## Na2AgPd3Al4 (P-4m2, #115)
r²SCAN results
formation energy: -0.40 eV per atom

## Ag3BiSe4 (P-43m, #215)
SG4 results
calculated band gap: 0.00 eV